Computed values

Compound & Symmetry & System & Method & Remark & Result \\
\hline
ordered W0.5Mo0.5O2 & Cm & ultrathin sheet, 2-layer & PBE & - & ionization energy 6.38 eV \\
hexagonal close-packed zirconium & - & neutral N_i defect, simulation box of 36 atoms & PBE & - & near-Fermi-level density of states (DOS, window half-width ≈ 0.4 eV) 1.060 states/eV per atom \\
ordered Sn0.5Si0.5O2 & Cmmm & - & PBE & - & bulk modulus B 222 GPa \\
Ti2Al3Si & Pm & - & AM05 & doubtful: it includes the strain energy of another functional's geometry & enthalpy of mixing ΔH_mix from the Cmcm end members TiSi2 and TiAl2 23.32 meV per atom \\
NiTe (nickel(II) telluride) & - & (10-10)-oriented slab, roughly 10 Å in thickness, outermost Te sites occupied by S & PBEsol & - & vacuum work function 5.33 eV \\
HfSnS2Se2 & P2/m & ultrathin sheet, 3-layer & PBE+D3(BJ) & - & cleaving energy 0.38 J/m² \\
(010)-oriented Fe5Ni surface & Cmmm & d_slab = 18.1 Å & PBE & - & near-Fermi-level density of states (DOS, window half-width ≈ 0.2 eV) 1.013 states/eV per atom; degree of spin polarisation around EF -53.91 %; largest atomic spin magnetic moment 2.767 μ_B \\
ReAg2Cl6 & R-3 & neutral V_Re defect, 36-atom supercell, elemental reference states & PET-OMat-S (machine-learned potential) & doubtful: it includes the strain energy of another functional's geometry & formation enthalpy 1.91 eV \\
Bi2Sb4Te6Se3 & - & ultrathin sheet & r2SCAN & - & nearest-neighbor distance averaged over all atoms 2.937 angstrom; vertical height h between the lowest and highest atoms 7.496 angstrom; a 4.247 angstrom; cell length b 22.13 angstrom; mean interatomic distance between tellurium and its 3 nearest neighbouring atoms 3.053 angstrom; mean interatomic distance between selenium and its 3 nearest neighbouring atoms 2.918 angstrom \\
(10-11)-oriented PtNi2 surface & P-3m1 & d_slab = 8.5 Å & EAM (force field) & - & γ_surf 2.36 J/m² \\
TiNbSi4 & Amm2 & - & PET-OMat-S (machine-learned potential) & - & lowest optical phonon frequency at Γ (imaginary shown as negative) 147.4 cm-1 \\
ordered MoS1.25Se0.75 & Pm & - & PBE+D3(BJ) & - & a 5.533 angstrom; cell length b 3.196 angstrom; length of lattice vector c 12.34 angstrom; density 5.943 g/cc; nearest-neighbor distance averaged over all atoms 2.431 angstrom; lattice parameter β (conventional cell) 90.01 degrees \\
Cs2PbSnICl5 & Pmmm & - & TPSS & doubtful: it includes the strain energy of another functional's geometry & enthalpy of mixing ΔH_mix from the P4/mmm end members Cs2PbSnCl6 and Cs2PbSnI6 28.51 meV per atom \\
Ge2Si3C3Sn2 & P3m1 & Al_Ge defect (4-fold site), 16.7% Al doping & PBE+D3 & - & near-Fermi-level density of states (DOS, window half-width ≈ 0.4 eV) 0.115 states/eV per atom \\
(001)-oriented Co3Cu2 surface & C2/m & d_slab = 11.8 Å & MEAM (force field) & - & γ_surf 1.67 J/m² \\
(100)-oriented In2GaAs3 surface & I-4m2 & d_slab = 6.3 Å & PBE & - & conduction band minimum below the vacuum level 4.57 eV \\
Ga4Al3BN4As4 & P3m1 & Se_As defect (next to 3 Al and 1 Ga), substitution level 1/8 & r2SCAN & - & near-Fermi-level density of states (DOS, window half-width ≈ 0.4 eV) 0.083 states/eV per atom \\
(111)-oriented L12 Fe3Ga surface & - & d_slab = 8.3 Å & PBEsol & - & γ_surf 2.20 J/m² \\
Zr4CdAlC2 & P-6m2 & Ga_Al defect, -0.75% biaxial strain in the (0001) plane, 1/4 doping & PBE & - & a 3.296 angstrom; length of lattice vector c 15.04 angstrom; avg. dopant–NN distance (12 neighbors) 3.167 angstrom; relative change in mean atomic volume -0.252 % \\
ordered InP0.5Sb0.5 & - & (11-20)-oriented slab, around 8 Å in thickness, indices relative to the ordered structure's axes & PBE & - & near-Fermi-level density of states (DOS, window half-width ≈ 0.2 eV) 0.448 states/eV per atom \\
(111)-oriented fcc rhodium surface & - & d_slab = 6.6 Å & r2SCAN & - & γ_surf 2.16 J/m² \\
TiMoN2 & P-6m2 & - & WC & - & near-Fermi-level density of states (DOS, window half-width ≈ 0.4 eV) 0.333 states/eV per atom \\
TiNb2MnP2 & Pmn21 & - & PBEsol & - & ΔEf -0.98 eV/atom \\
MoFeAl & I4mm & - & RPBE & - & near-Fermi-level density of states (DOS, window half-width ≈ 0.2 eV) 0.724 states/eV per atom; Fermi velocity averaged over the Fermi surface 2.945 10⁵ m/s \\